Relaxed structures from a DFT study of interstitial Cu at the P core of the 30° Shockley partial in InP (F-43m)

They can include metastable forms and reference structures, such as a clean host or a free molecule. Learned potentials proposed many of the starting structures, and made any amorphous part.

The defect in the perfect supercell (CuIn288P288, charge +1), relaxed in r2SCAN:
577
Lattice="21.7031 -20.4618 0 21.7031 20.4618 0 0 0 16.707" pbc="T T T"
P 21.702 -17.906 0
In 24.114 -17.054 0
P 16.88 -14.491 0
P 24.112 -14.496 0
In 19.292 -13.64 0
In 26.523 -13.648 0.001
P 12.057 -11.081 0
P 19.29 -11.083 0
P 26.519 -11.089 0.001
In 14.468 -10.229 0
In 21.7 -10.232 0
In 28.928 -10.247 0.007
P 14.468 -7.672 0
P 21.7 -7.674 0
P 28.912 -7.685 0.003
In 9.646 -6.819 0
In 16.879 -6.82 0
In 24.107 -6.822 0.002
P 9.646 -4.262 0
P 16.879 -4.262 0
P 24.107 -4.264 0.001
P 38.575 -4.268 0.002
In 4.824 -3.41 0
In 12.057 -3.41 0
In 19.289 -3.41 0.001
In 26.51 -3.404 0.006
P 4.823 -0.853 0
P 12.057 -0.852 0
P 19.291 -0.853 0
P 40.993 -0.854 0
P 26.522 -0.85 0.001
P 33.762 -0.826 0.003
In 0.002 -0.001 0
In 7.235 -0.001 0
In 14.468 -0.001 0
In 21.7 0.001 0.001
In 28.926 0.013 0.006
In 36.183 0.014 0.007
P 7.234 2.558 0
P 14.469 2.559 0
P 21.703 2.557 0
P 28.937 2.564 0.001
P 36.174 2.566 0.001
In 9.646 3.408 0
In 16.881 3.407 0
In 24.113 3.412 0.001
In 31.348 3.418 0.002
In 38.587 3.416 0.001
P 9.646 5.97 0
P 16.882 5.966 0.001
P 24.115 5.968 0
P 31.349 5.972 0
In 19.294 6.817 0
In 26.526 6.822 0.001
In 33.761 6.825 0
P 12.059 9.387 0.002
P 19.295 9.376 0.001
P 26.527 9.379 0
In 14.48 10.215 0.003
In 21.708 10.229 0
In 28.938 10.233 0
P 14.484 12.777 0.02
P 21.706 12.787 0.001
P 28.938 12.789 0
In 16.898 13.636 0.003
In 24.119 13.641 0
P 24.114 16.198 0
In 31.314 -6.869 0.057
In 33.794 -3.362 0.057
In 20.499 -17.051 2.089
P 20.496 -14.494 2.089
P 27.73 -14.496 2.089
In 15.675 -13.638 2.089
In 22.908 -13.643 2.089
P 15.674 -11.082 2.089
P 22.906 -11.085 2.089
P 30.141 -11.088 2.091
In 10.852 -10.229 2.089
In 18.085 -10.23 2.089
In 25.315 -10.236 2.091
P 10.851 -7.672 2.088
P 18.084 -7.673 2.089
P 25.313 -7.677 2.09
P 32.565 -7.684 2.109
In 13.262 -6.819 2.088
In 20.494 -6.821 2.089
In 27.718 -6.826 2.1
In 34.973 -6.826 2.098
P 6.029 -4.263 2.088
P 13.263 -4.262 2.089
P 20.495 -4.263 2.089
P 27.734 -4.268 2.081
P 34.98 -4.269 2.109
In 8.44 -3.41 2.088
In 15.674 -3.41 2.089
In 22.904 -3.409 2.091
In 30.135 -3.405 2.101
In 37.391 -3.403 2.097
P 1.205 -0.853 2.088
P 8.44 -0.852 2.088
P 15.674 -0.852 2.088
P 22.907 -0.853 2.089
P 30.149 -0.853 2.081
P 37.38 -0.849 2.091
In 3.618 -0.001 2.088
In 10.851 -0.001 2.088
In 18.085 -0.001 2.089
In 25.315 0.003 2.091
In 32.555 0.015 2.099
In 39.795 0.004 2.09
P 3.616 2.556 2.088
P 10.851 2.558 2.088
P 18.086 2.557 2.089
P 25.32 2.559 2.089
P 32.555 2.566 2.09
P 39.79 2.56 2.089
In 6.028 3.407 2.089
In 13.262 3.41 2.087
In 20.497 3.409 2.089
In 27.729 3.415 2.091
In 34.968 3.417 2.091
P 13.262 5.971 2.086
P 20.499 5.967 2.089
P 27.732 5.97 2.089
P 34.966 5.972 2.089
In 8.438 6.813 2.09
In 15.677 6.814 2.089
In 22.91 6.82 2.089
In 30.143 6.824 2.089
P 15.679 9.373 2.092
P 22.911 9.377 2.089
P 30.144 9.38 2.089
In 10.849 10.215 2.097
In 18.092 10.226 2.089
In 25.322 10.231 2.089
P 18.092 12.785 2.092
P 25.322 12.788 2.089
In 20.505 13.64 2.089
In 27.733 13.642 2.088
P 20.495 16.198 2.086
In 22.91 17.051 2.087
P 21.703 -17.904 4.177
In 24.115 -17.053 4.177
P 16.88 -14.492 4.177
P 24.113 -14.495 4.177
In 19.292 -13.64 4.177
In 26.524 -13.646 4.178
P 12.057 -11.081 4.177
P 19.29 -11.083 4.177
P 26.523 -11.086 4.178
In 14.468 -10.229 4.177
In 21.7 -10.232 4.177
In 28.932 -10.238 4.18
P 14.468 -7.672 4.177
P 21.7 -7.674 4.177
P 28.935 -7.678 4.179
In 9.646 -6.82 4.177
In 16.878 -6.819 4.177
In 24.108 -6.822 4.179
In 31.342 -6.826 4.188
P 9.645 -4.262 4.177
P 16.88 -4.262 4.178
P 24.118 -4.264 4.175
P 31.356 -4.268 4.174
P 38.59 -4.264 4.18
In 4.823 -3.411 4.176
In 12.056 -3.41 4.177
In 19.29 -3.41 4.178
In 26.527 -3.409 4.177
In 33.763 -3.402 4.188
P 4.822 -0.853 4.177
P 12.056 -0.852 4.177
P 19.291 -0.853 4.177
P 26.528 -0.854 4.176
P 40.997 -0.852 4.178
P 33.764 -0.849 4.179
In 0.003 0.001 4.177
In 7.234 -0.002 4.177
In 14.467 0 4.176
In 21.701 0 4.178
In 28.937 -0.001 4.177
In 36.176 0.007 4.18
P 7.234 2.556 4.177
P 14.468 2.558 4.176
P 21.703 2.557 4.178
P 28.94 2.555 4.175
P 36.173 2.561 4.178
In 9.645 3.406 4.177
In 16.88 3.407 4.177
In 24.113 3.411 4.178
In 31.348 3.417 4.179
In 38.586 3.414 4.178
P 9.646 5.965 4.178
P 16.882 5.966 4.178
P 24.116 5.967 4.178
P 31.349 5.971 4.177
In 12.057 6.813 4.178
In 19.293 6.818 4.177
In 26.526 6.821 4.178
In 33.761 6.825 4.177
P 12.06 9.373 4.18
P 19.294 9.376 4.178
P 26.527 9.378 4.178
In 14.472 10.225 4.178
In 21.706 10.23 4.177
In 28.938 10.233 4.177
P 14.474 12.785 4.18
P 21.706 12.787 4.178
P 28.938 12.789 4.177
In 16.887 13.64 4.178
In 24.118 13.641 4.177
P 24.114 16.198 4.175
In 19.299 17.053 4.178
In 20.499 -17.05 6.265
P 20.497 -14.493 6.265
P 27.731 -14.496 6.265
In 15.675 -13.638 6.265
In 22.908 -13.643 6.265
P 15.674 -11.082 6.265
P 22.907 -11.085 6.265
P 30.142 -11.088 6.265
In 10.852 -10.229 6.265
In 18.085 -10.23 6.265
In 25.316 -10.234 6.265
P 10.851 -7.672 6.265
P 18.084 -7.672 6.265
P 25.317 -7.676 6.265
P 32.558 -7.678 6.265
In 13.262 -6.819 6.265
In 20.494 -6.82 6.265
In 27.725 -6.823 6.265
In 34.968 -6.822 6.265
P 6.027 -4.263 6.265
P 13.262 -4.262 6.265
P 20.5 -4.263 6.265
P 27.734 -4.266 6.265
P 34.972 -4.265 6.265
In 8.44 -3.411 6.265
In 15.673 -3.409 6.265
In 22.911 -3.41 6.265
In 30.14 -3.408 6.265
In 37.384 -3.406 6.265
P 1.207 -0.853 6.265
P 8.439 -0.853 6.265
P 15.673 -0.851 6.265
P 22.91 -0.853 6.265
P 30.146 -0.854 6.265
P 37.381 -0.851 6.265
In 3.619 -0.001 6.265
In 10.851 -0.002 6.265
In 18.084 -0.001 6.265
In 25.32 0 6.265
In 32.555 0.008 6.265
In 39.794 0.004 6.265
P 3.617 2.557 6.265
P 10.851 2.556 6.265
P 18.086 2.557 6.265
P 25.322 2.556 6.265
P 32.556 2.562 6.265
P 39.79 2.559 6.265
In 6.028 3.407 6.265
In 13.263 3.406 6.265
In 20.497 3.409 6.265
In 27.732 3.408 6.265
In 34.968 3.416 6.265
P 13.264 5.965 6.265
P 20.498 5.967 6.265
P 27.733 5.965 6.265
P 34.966 5.971 6.265
In 8.438 6.814 6.265
In 15.676 6.816 6.265
In 22.91 6.82 6.265
In 30.142 6.824 6.265
P 15.678 9.375 6.265
P 22.911 9.377 6.265
P 30.143 9.38 6.265
In 10.85 10.223 6.265
In 18.09 10.228 6.265
In 25.322 10.231 6.265
P 18.09 12.786 6.265
P 25.322 12.788 6.265
In 20.503 13.641 6.265
In 27.733 13.642 6.265
P 20.501 16.198 6.265
In 22.913 17.052 6.265
In 31.342 -6.826 8.343
In 33.763 -3.402 8.343
P 14.474 12.785 8.35
P 21.703 -17.904 8.354
In 24.115 -17.053 8.354
P 16.88 -14.492 8.354
P 24.113 -14.495 8.354
In 19.292 -13.64 8.354
In 26.524 -13.646 8.353
P 12.057 -11.081 8.354
P 19.29 -11.083 8.354
P 26.523 -11.086 8.353
In 14.468 -10.229 8.354
In 21.7 -10.232 8.353
In 28.932 -10.238 8.351
P 14.468 -7.672 8.354
P 21.7 -7.674 8.353
P 28.935 -7.678 8.352
In 9.646 -6.82 8.354
In 16.878 -6.819 8.354
In 24.108 -6.822 8.352
P 9.645 -4.262 8.354
P 16.88 -4.262 8.353
P 24.118 -4.264 8.355
P 31.356 -4.268 8.356
P 38.59 -4.264 8.35
In 4.824 -3.411 8.354
In 12.056 -3.41 8.354
In 19.29 -3.41 8.352
In 26.527 -3.409 8.353
P 4.822 -0.853 8.354
P 12.056 -0.852 8.354
P 19.291 -0.853 8.353
P 26.528 -0.854 8.355
P 40.997 -0.852 8.353
P 33.764 -0.849 8.352
In 0.004 0.001 8.353
In 7.234 -0.002 8.354
In 14.467 0 8.354
In 21.701 0 8.352
In 28.937 -0.001 8.354
In 36.177 0.007 8.351
P 7.234 2.556 8.354
P 14.468 2.558 8.355
P 21.703 2.557 8.353
P 28.94 2.554 8.355
P 36.173 2.561 8.353
In 9.645 3.406 8.353
In 16.88 3.407 8.354
In 24.113 3.411 8.352
In 31.348 3.417 8.352
In 38.586 3.414 8.353
P 9.646 5.965 8.353
P 16.882 5.966 8.353
P 24.116 5.967 8.353
P 31.349 5.971 8.353
In 12.057 6.812 8.352
In 19.294 6.818 8.353
In 26.526 6.821 8.352
In 33.761 6.825 8.353
P 12.06 9.373 8.35
P 19.295 9.376 8.353
P 26.527 9.378 8.353
In 14.472 10.225 8.352
In 21.707 10.23 8.353
In 28.938 10.233 8.354
P 21.706 12.787 8.353
P 28.938 12.789 8.354
In 16.887 13.64 8.352
In 24.118 13.641 8.354
P 24.114 16.198 8.355
In 19.299 17.053 8.352
In 20.499 -17.05 10.442
P 20.496 -14.494 10.442
P 27.73 -14.496 10.442
In 15.675 -13.638 10.442
In 22.908 -13.643 10.442
P 15.674 -11.082 10.442
P 22.906 -11.085 10.442
P 30.141 -11.088 10.439
In 10.852 -10.229 10.442
In 18.085 -10.23 10.442
In 25.315 -10.236 10.44
P 10.851 -7.672 10.442
P 18.084 -7.673 10.442
P 25.313 -7.677 10.441
P 32.565 -7.685 10.421
In 13.262 -6.819 10.442
In 20.494 -6.821 10.441
In 27.718 -6.826 10.431
In 34.973 -6.826 10.433
P 6.029 -4.263 10.442
P 13.263 -4.262 10.442
P 20.495 -4.263 10.441
P 27.734 -4.268 10.45
P 34.98 -4.269 10.421
In 8.44 -3.41 10.442
In 15.674 -3.41 10.442
In 22.904 -3.409 10.439
In 30.135 -3.405 10.428
In 37.392 -3.403 10.433
P 1.205 -0.853 10.442
P 8.44 -0.852 10.442
P 15.674 -0.852 10.442
P 22.907 -0.853 10.441
P 30.149 -0.853 10.45
P 37.381 -0.849 10.439
In 3.618 -0.001 10.442
In 10.851 -0.001 10.442
In 18.085 -0.001 10.442
In 25.315 0.003 10.44
In 32.555 0.015 10.431
In 39.795 0.004 10.44
P 3.616 2.556 10.442
P 10.851 2.558 10.443
P 18.086 2.557 10.442
P 25.32 2.559 10.441
P 32.555 2.566 10.441
P 39.79 2.56 10.442
In 6.028 3.407 10.442
In 13.262 3.409 10.444
In 20.497 3.409 10.441
In 27.729 3.415 10.439
In 34.968 3.417 10.44
P 13.263 5.97 10.444
P 20.499 5.967 10.442
P 27.732 5.97 10.441
P 34.966 5.972 10.442
In 8.438 6.813 10.44
In 15.677 6.814 10.441
In 22.91 6.82 10.441
In 30.143 6.824 10.441
P 15.68 9.373 10.438
P 22.911 9.377 10.441
P 30.144 9.38 10.442
In 10.849 10.215 10.433
In 18.092 10.226 10.441
In 25.322 10.231 10.441
P 18.092 12.785 10.438
P 25.322 12.788 10.442
In 20.505 13.64 10.441
In 27.733 13.642 10.442
P 20.495 16.198 10.444
In 22.91 17.051 10.443
P 21.702 -17.906 12.53
In 24.114 -17.054 12.53
P 16.88 -14.491 12.53
P 24.112 -14.496 12.53
In 19.292 -13.64 12.53
In 26.523 -13.648 12.53
P 12.057 -11.081 12.53
P 19.29 -11.083 12.53
P 26.519 -11.089 12.53
In 14.468 -10.229 12.53
In 21.7 -10.232 12.53
In 28.928 -10.247 12.524
P 14.468 -7.672 12.53
P 21.7 -7.674 12.53
P 28.912 -7.685 12.528
In 31.314 -6.869 12.473
In 9.646 -6.819 12.53
In 16.879 -6.82 12.53
In 24.107 -6.822 12.529
P 9.646 -4.262 12.53
P 16.879 -4.262 12.53
P 24.107 -4.264 12.529
P 38.576 -4.268 12.528
In 4.824 -3.41 12.531
In 12.057 -3.41 12.53
In 19.289 -3.41 12.53
In 26.51 -3.404 12.525
In 33.794 -3.362 12.473
P 4.823 -0.853 12.531
P 12.057 -0.852 12.53
P 19.291 -0.853 12.53
P 40.993 -0.854 12.53
P 26.522 -0.85 12.53
P 33.762 -0.826 12.528
In 0.002 -0.001 12.531
In 7.235 -0.001 12.531
In 14.468 -0.001 12.53
In 21.7 0.001 12.53
In 28.926 0.013 12.525
In 36.183 0.014 12.524
P 7.234 2.558 12.53
P 14.469 2.559 12.531
P 21.703 2.557 12.53
P 28.936 2.565 12.529
P 36.174 2.565 12.53
In 9.646 3.408 12.531
In 16.881 3.407 12.53
In 24.113 3.412 12.53
In 31.348 3.418 12.529
In 38.588 3.415 12.53
P 9.645 5.969 12.53
P 16.882 5.966 12.53
P 24.115 5.968 12.53
P 31.349 5.972 12.53
In 12.056 6.819 12.532
In 19.294 6.817 12.53
In 26.526 6.822 12.53
In 33.761 6.825 12.53
P 12.059 9.387 12.528
P 19.295 9.376 12.53
P 26.527 9.379 12.53
In 14.48 10.215 12.527
In 21.707 10.229 12.53
In 28.938 10.233 12.53
P 14.485 12.777 12.51
P 21.706 12.787 12.53
P 28.938 12.789 12.53
In 16.899 13.636 12.527
In 24.119 13.641 12.53
P 24.114 16.198 12.531
In 19.293 17.052 12.532
P 31.371 -4.279 12.567
In 20.497 -17.053 14.619
P 20.495 -14.496 14.619
P 27.733 -14.491 14.619
In 15.675 -13.638 14.619
In 22.906 -13.645 14.619
P 15.674 -11.082 14.619
P 22.905 -11.086 14.619
P 30.14 -11.075 14.619
In 10.852 -10.229 14.619
In 18.085 -10.23 14.619
In 25.314 -10.236 14.619
P 10.852 -7.672 14.619
P 18.084 -7.673 14.619
P 25.312 -7.677 14.619
P 32.555 -7.627 14.618
In 35.035 -6.87 14.618
In 13.263 -6.819 14.619
In 20.494 -6.821 14.619
In 27.717 -6.826 14.619
Cu 32.559 -5.12 14.617
P 6.029 -4.263 14.619
P 13.263 -4.262 14.619
P 20.495 -4.263 14.619
P 27.706 -4.27 14.619
P 34.922 -4.279 14.618
In 8.441 -3.41 14.619
In 15.673 -3.41 14.619
In 22.902 -3.409 14.619
In 30.075 -3.363 14.618
In 37.393 -3.405 14.618
P 1.206 -0.853 14.619
P 8.44 -0.852 14.619
P 15.674 -0.852 14.619
P 22.907 -0.852 14.619
P 37.368 -0.853 14.619
P 30.14 -0.826 14.619
In 3.619 0 14.619
In 10.851 -0.001 14.619
In 18.085 -0.001 14.619
In 25.313 0.005 14.619
In 32.554 0.015 14.619
In 39.791 -0.001 14.619
P 3.618 2.558 14.619
P 10.851 2.558 14.619
P 18.087 2.557 14.619
P 25.319 2.559 14.619
P 32.555 2.566 14.619
P 39.786 2.555 14.619
In 6.03 3.41 14.619
In 13.263 3.409 14.619
In 20.497 3.409 14.619
In 27.728 3.415 14.619
In 34.969 3.418 14.619
P 13.264 5.97 14.619
P 20.499 5.967 14.619
P 27.732 5.97 14.619
P 34.966 5.972 14.619
In 8.441 6.819 14.619
In 15.678 6.813 14.619
In 22.91 6.82 14.619
In 30.143 6.824 14.619
P 15.68 9.374 14.619
P 22.911 9.377 14.619
P 30.144 9.38 14.619
In 10.851 10.214 14.618
In 18.094 10.225 14.619
In 25.323 10.231 14.619
P 18.092 12.785 14.619
P 25.322 12.788 14.619
In 20.506 13.64 14.619
In 27.734 13.642 14.619
P 20.496 16.197 14.619
In 22.911 17.052 14.619
P 31.371 -4.279 16.669
In 12.056 6.819 16.705
In 19.293 17.052 16.705
